Calculated properties

According to PBEsol (partly with r2SCAN force constants) + T-matrix and Boltzmann transport, the point defect K_Si in diamond cubic Si (space group Fd3̄m, No. 227) (q = 0, 1 unpaired e⁻, off-site K, n_def = 1 × 10²⁰ cm⁻³) (remark: the same calculation in r2SCAN missed its lab check; leaves out scattering by the defect's spin or reorientation; from a small supercell, whose images affect the defect strongly; rough, as an atom is too loosely held to be harmonic; rough, as it relaxed to another structure than r2SCAN's; that move may be an artifact of one k-point; sensitive to a small gap between the defect's levels) has a lattice contribution to the thermal conductivity at 200 K of 51.0 W/m·K, a lattice contribution to the thermal conductivity at 400 K of 31.6 W/m·K and a lattice contribution to the thermal conductivity at 600 K of 23.9 W/m·K.
According to HSE06 (partly with r2SCAN force constants) + T-matrix and Boltzmann transport, the point defect P_Si in β-Si₃N₄ (space group P6₃/m, No. 176) (charge state -3, off-site P (interstitial–vacancy-like), free-carrier scattering neglected, defect concentration 1×10²⁰ cm⁻³, directionally averaged) (remark: the same calculation in r2SCAN missed its lab check on dopants that give free carriers; the defect's scattering is probably a little low; may not be converged in the phonon mesh; this method makes the pure crystal's conductivity far too high) has a lattice contribution to the thermal conductivity at 200 K of 123 W/m·K, a lattice contribution to the thermal conductivity at 400 K of 64.7 W/m·K and a lattice contribution to the thermal conductivity at 600 K of 46.5 W/m·K.
At the HSE06 (partly with r2SCAN force constants) + T-matrix and Boltzmann transport level, the point defect Ir_C in diamond (C) (net charge -1 per defect, number density 1 x 10^20/cm^3, scattering by free charge carriers excluded) (remark: the same calculation in r2SCAN missed its lab check on dopants that give free carriers; from a small supercell, whose images affect the defect strongly; the force constants are rough) shows a lattice contribution to the thermal conductivity at 200 K of 427 W/m·K, a lattice contribution to the thermal conductivity at 400 K of 389 W/m·K and a lattice contribution to the thermal conductivity at 600 K of 378 W/m·K.
At the r2SCAN + T-matrix and Boltzmann transport level, the point defect Pᵢ in zincblende GaAs (space group F4̄3m, No. 216) (net charge -1 per defect, number density 1 x 10^20/cm^3, scattering by free charge carriers excluded) (remark: this method missed its lab check on dopants that give free carriers; the defect's scattering is probably a little low) shows a lattice contribution to the thermal conductivity at 200 K of 24.5 W/m·K, a lattice contribution to the thermal conductivity at 400 K of 15.2 W/m·K and a lattice contribution to the thermal conductivity at 600 K of 11.1 W/m·K.
According to HSE06 (partly with r2SCAN force constants) + T-matrix and Boltzmann transport, the point defect C_O in argutite (GeO₂) (orientation-averaged, 1E20 defects/cm3, defect charge -1 e, 1 unpaired e⁻, free-carrier scattering not included) (remark: the same calculation in r2SCAN missed its lab check on dopants that give free carriers; the defect's scattering is probably a little low; leaves out scattering by the defect's spin or reorientation) has a lattice contribution to the thermal conductivity at 200 K of 81.6 W/m·K, a lattice contribution to the thermal conductivity at 400 K of 34.1 W/m·K and a lattice contribution to the thermal conductivity at 600 K of 21.8 W/m·K.
According to r2SCAN + T-matrix and Boltzmann transport, the point defect Zn_Ga in corundum-type Ga₂O₃ (orientation-averaged, defect charge +1, spin moment 2 μB, concentration 1·10²⁰ cm⁻³, neglecting scattering by free electrons and holes) (remark: this method missed its lab check on dopants that give free carriers; the defect's scattering is probably a little low; leaves out scattering by the defect's spin or reorientation; the change in the bonds probably reaches beyond the atoms calculated; sensitive to a small gap between the defect's levels) has a lattice contribution to the thermal conductivity at 200 K of 25.0 W/m·K, a lattice contribution to the thermal conductivity at 400 K of 11.1 W/m·K and a lattice contribution to the thermal conductivity at 600 K of 7.30 W/m·K.
At the HSE06 (partly with r2SCAN force constants) + T-matrix and Boltzmann transport level, the point defect Ni_Al in zincblende AlAs (neutral charge state, spin moment 3 μB, defect density 1×10²⁰ cm⁻³) (remark: the same calculation in r2SCAN missed its lab check; leaves out scattering by the defect's spin or reorientation) shows a lattice contribution to the thermal conductivity at 200 K of 66.3 W/m·K, a lattice contribution to the thermal conductivity at 400 K of 37.2 W/m·K and a lattice contribution to the thermal conductivity at 600 K of 26.2 W/m·K.